DFT results

formula; symmetry; system; method; remark; result
CHCC/Rh(100); -; -; rev-vdW-DF2; -; "adsorbate net charge from Bader charge analysis -0.70 e; work function change upon adsorption at one adsorbate per 1.16 nm² -0.16 eV; highest harmonic vibrational frequency of the adsorbate 2960 1/cm"
near-interface W_Hf in an a-HfO2/a-SiO2 stack; -; distance to interface 2 = 0.3 Å, in a-HfO2, O coordination number 7; HSE06; "one site in one model; the glass itself may hold the carrier; includes a wider rearrangement of the stack; not converged with the cell's size; this method missed its lab check"; "-3/-4 trap level above the valence band edge of amorphous HfO2 5.50 eV; CTL (-3/-4) depth below the a-HfO2 CBM 0.05 eV; -3/-4 trap level above the valence band edge of amorphous SiO2 5.97 eV; CTL (-3/-4) depth below the a-SiO2 CBM 1.50 eV"
second transition state in the aqueous cleavage of the Si-H bond of Si-H on the dimer of a nine-atom cage cut from Si(100) and capped with H (a cluster model of silicon) by OH⁻ with N(CH3)4⁺; -; "3 further explicit waters, etchant at 1 mol/L, its parts already together, associative path; at this point: Si-H breaks and H transfer"; ωB97M-V/SMD//B3LYP-D4; -; "Wiberg bond order between the central Si and the leaving H 0.17; intrinsic atomic orbital partial charge on the central silicon atom 0.57 e; IAO charge on the leaving H -0.35 e"
amorphous InGaZnO4 (cooled at 3 K/ps); -; "Ga atom (neighbours O at 1.80 and 1.85 Å; H at 1.68 Å; nearest metal Zn at 2.77 Å; 1.66 Å from the defect) with the most spin in its sphere at an O vacancy holding one H (charge 0; as H on metal; the missing O was bonded to 2 In and 1 Ga; nearest metals Ga at 1.7 Å, In at 2.0 Å, In at 2.4 Å, Ga at 3.3 Å and Zn at 3.4 Å)"; LAK on r²SCAN geometries; "not checked against measurements; a learned potential made the glass; it may ionize in a larger cell; the isotropic part lacks core polarization; this form is never the stable one in HSE06"; "⁶⁹Ga isotropic HFC constant 2161 MHz; smallest-magnitude ⁶⁹Ga A-tensor principal value 2083 MHz; ⁶⁹Ga HFC tensor principal value of intermediate magnitude 2087 MHz; largest-magnitude principal component of the gallium-69 hyperfine interaction 2312 MHz"
4H-SiC; #186; F on the C site neighboring a C vacancy defect, kk configuration on C sites, total magnetic moment 0 μ_B for q = +3 and 1 μ_B for q = +2, metastable configuration for q = +3; DD-r²SCAN; such values missed their lab check; "E(q = +3, R_eq of q = +2) − E(q = +3, R_eq of q = +3) 0.55 eV; Huang–Rhys factor for lattice relaxation after the charge-state change +2 → +3, evaluated in charge state +3 12; effective vibrational quantum ħΩ at charge +3 along the generalized coordinate Q between charge states +3 and +2 41 meV; E(q = +2, R_eq of q = +3) − E(q = +2, R_eq of q = +2) 0.59 eV; Huang–Rhys factor for lattice relaxation after the charge-state change +3 → +2, evaluated in charge state +2 12; effective vibrational quantum ħΩ at charge +2 along the generalized coordinate Q between charge states +3 and +2 44 meV"
aqueous-phase scission of the germanium–oxygen bond in Ge(OH)-OGeOH (a molecular model for GeO) by the HF2⁻ ion; -; 1 M etchant, 3 more waters treated explicitly, associative channel; r²SCAN-D4/SMD//B3LYP-D4; this method missed its lab check; "activation free energy at 25 °C (largest rise from the reactants or any earlier minimum, on or off the pathway) 59.5 kJ mol⁻¹; log10 of the Eyring rate constant per bond (s⁻¹) at 25 °C and 1 M etchant 2.4"
W/o-ZrO2/W stack in short circuit ((001)-oriented Pca2_1 film, (110)-oriented metal); -; 8 cation planes thick, bcc W strained to fit the film, abrupt single-domain model, polarization counted from cubic fluorite, with 1 O removed for each outermost cation at its top interface, polarized away from the top interface; PBEsol on r²SCAN+rVV10 geometries; not checked against measurements; change in electron barrier height at the top interface relative to the stoichiometric interface -0.27 eV
O interstitial at SiO2/polar Al0.25Ga0.75N interfaces; -; 5.7 Å into the amorphous SiO2 from interface 2, the N face, (000-1), of Al0.25Ga0.75N against SiO2, bonded to 1 O + 1 Si at charge +1, bonded to 1 Ga + 1 Si at charge -2, Fermi level at the VBM of Al0.25Ga0.75N, against O2 molecules; HISS; "one site in one model; includes a wider rearrangement of the stack; the defect moves or rebonds away from this site; not converged with the cell's size; its depth differs with its charge; not checked against measurements"; formation energy of the -2 charge state 7.04 eV
initially bare Ag(111), after adsorbing 1.2 O per nm²; -; 0.86 nm² cell; r²SCAN+rVV10; this method missed its lab check on level shifts; "work function 4.89 eV; ΔWF vs. unmodified surface 0.38 eV"
Ge-I; -; N substitutional neighboring a Sn substitutional, at the measured lattice, charge +1, C3v symmetry, local vibrational mode: the highest of 2; r²SCAN; -; "harmonic vibrational wavenumber 418 1/cm; harmonic vibrational frequency (64-site supercell, single k-point) 424 1/cm; harmonic LVM frequency (defect nitrogen as ¹⁵N instead of ¹⁴N) 405 1/cm"
the aqueous cleavage of the Si-C bond of SiF3-CH2OH (a cluster model of a low-k film, as made or after a plasma) by OH⁻; -; 3 further explicit waters, etchant at 1 mol/L, associative path; ωB97M-V/C-PCM//B3LYP-D4; this method missed its lab check; "overall free-energy barrier ΔG‡ (25 °C, largest climb from the reactants or any earlier minimum) 137.1 kJ mol⁻¹; log10 of the Eyring rate constant per bond (s⁻¹) at 25 °C and 1 M etchant -11.2"
Zr; P63/mmc; interstitial B, most stable site, B next to 6 Zr, B taken from α-rhombohedral B; r²SCAN; this method missed its lab check on heats of solution; solution energy E_sol excluding zero-point energy -0.63 eV
corundum-type Ga2O3; -; Si at an interstitial site, direction-averaged, q = +4, n_def = 1e20 cm⁻³, carrier-phonon scattering not included; r²SCAN + T-matrix and Boltzmann transport; "this method missed its lab check on dopants that give free carriers; the defect's scattering is probably a little low"; "κ_ph at 300 K for a 20 nm phonon-boundary scattering length 4.68 W/mK; κ_ph at 300 K for a 100 nm phonon-boundary scattering length 6.64 W/mK; κ_ph at 300 K for a 1000 nm phonon-boundary scattering length 9.58 W/mK"
γ-InSe (R3m) doped with Cl on 6.25% of the Se sites (1.1×10²¹ cm⁻³); -; bulk layered crystal, periodic array of neutral dopants, site beside 3 In (in its layer's upper half, along z), at the undoped r2SCAN+rVV10 lattice; r²SCAN on r²SCAN+rVV10 geometries; the same calculation in HSE06 missed its lab check; optical effective mass change with SOC relative to the value without SOC (undoped host, rigid bands, equal electron count) 1 %
corundum (Al2O3); -; La on the Al site neighboring H at an interstitial site, global-minimum configuration found for each charge state; r²SCAN; not checked against measurements; "E(1+/1-) - E_VBM 4.78 eV; pressure dependence of the (+1/-1) level above E_V, d(E_T − E_V)/dP 8 meV/GPa; d[E_C − ε(+1/-1)]/dP 42 meV/GPa"
TaCl5 adsorbed on Si-terminated TaSi2(10-12) precovered with 6.5 I per nm²; -; lateral cell area: 1.53 nm²; r²SCAN+rVV10//rev-vdW-DF2; "the same calculation in rev-vdW-DF2 missed its lab check on clean surfaces; the surface itself rearranges; an adsorbed state may be short-lived; the search may have missed a lower arrangement of the layer; the clean surface was searched harder than the layer; it binds differently on the clean surface"; adsorption energy difference from the bare surface (positive if weaker) 1.27 eV
α-cristobalite SiO2(101) with a single-silanol density of 4.9 nm⁻²; -; "band of the O-H stretch of hydrogen-bonded OH bonded to Ge (the higher in wavenumber of 2 such; one mode per cell) at the reacting site before the step Ge-O-H* + HfCl4 → Ge-O-HfCl3* + HCl (earlier: GeCl4 binds at O-H and loses Cl as HCl, then H2O replaces the grafted group's Cl with OH, releasing HCl (three times)), A_cell = 1.6 nm²"; r²SCAN+rVV10; not checked against measurements; surface-normal component of the infrared intensity per cell 99 km/mol
clean Y2O3(111), bixbyite (D5_3) structure; -; ligand transfer O* + MoF6 → O-MoF5* + F*, which hands F to a top Y atom (originally bonded to 5 O), A = 1.94 nm² per surface cell; transition-state theory on rev-vdW-DF2//r²SCAN+rVV10; "not checked against measurements; a higher saddle may lie on the way; the barrier may be largely the molecule's release from another site"; "log10 of the rate constant (s⁻¹) from the adsorbed state at 150 °C 5.0; log10 of the rate constant (s⁻¹) from the adsorbed state at 250 °C 6.6; log10 of the rate constant (s⁻¹) from the adsorbed state at 350 °C 7.6"
Si; #227; interstitial Mg at the 90° Shockley partial, Burgers vector 1/6⟨112⟩, line along ⟨110⟩, glide plane (111), core structure: glide set, with the single-period reconstruction, one defect per 15.4 Å of line; dielectric-dependent r²SCAN hybrid on r²SCAN geometries; "the same calculation in r2SCAN missed its lab check; the clean core has a lower form, which was corrected for"; binding energy to the dislocation (positive = attractive) for a mid-gap Fermi level, charge state +1 at the core and +2 in the bulk 0.85 eV
CH3 adsorbed on Co/Si-terminated CoSi(100) precovered with 8.5 Cl per nm²; -; 1.17 nm² cell; optB88-vdW//rev-vdW-DF2; "the same calculation in rev-vdW-DF2 missed its lab check on clean surfaces; the surface itself rearranges"; "adsorption energy, with more negative values meaning stronger binding -1.23 eV; adsorption energy difference from the bare surface (positive if weaker) 1.00 eV"
amorphous In-Ga-Zn-O (In:Ga:Zn = 10:1:1); -; "O atom (neighbours In at 2.05 Å (which has 6 O), In at 2.10 Å (5 O), In at 2.10 Å (5 O); 2.07 Å from the defect) at an O vacancy (charge +2; the missing O was bonded to 3 In; nearest metals In at 1.8 Å, In at 2.4 Å, In at 2.5 Å, In at 3.2 Å and In at 3.3 Å)"; LAK ΔSCF on r²SCAN geometries; "not checked against measurements; a learned potential made the glass; without the cell's charged background, about 0.2 eV higher per unit of positive charge"; O 1s XPS binding energy shift vs. the mean over O atoms in the defect-free film 0.46 eV
amorphous gallium zinc oxide with an atomic Ga:Zn ratio of 5:1; -; "O atom (bonded to 2 Ga and 1 Zn; 2.87 Å from the defect) at an O vacancy holding one H (charge -1; as H on metal; the missing O was bonded to 3 Ga; nearest metals Ga at 1.6 Å, Ga at 1.7 Å, Ga at 2.2 Å, Ga at 3.2 Å and Ga at 3.3 Å)"; HSE06 on r²SCAN geometries; "such values missed their lab check; a learned potential made the glass; metals trap two of the electrons"; ¹⁷O quadrupolar coupling constant C_Q 5.94 MHz
rutile SnO2; P42/mnm; Cu on Sn's site, charge -1, 2 unpaired electrons; PBEsol; -; "minimum principal value of the onsite force-constant tensor Φ_ii of the copper atom 11.8 eV/Å²; on-site force constant of Cu along the intermediate principal axis 12.2 eV/Å²; Cu self-force constant along the stiffest principal axis 17.8 eV/Å²"
bilayer of BiTeCl (Cl-Bi-Te from the bottom) on BiTeCl (Te-Bi-Cl from the bottom) midway between AbC AbC and AbC BcA stacking; -; site order: bottom to top, uppercase = anion; optB86b-vdW; "not checked against measurements; sensitive to the choice of valence shells"; "total energy relative to the AbC AbC-stacked bilayer 22.02 meV per unit cell; spacing of the atomic planes bounding the van der Waals gap 2.877 Å"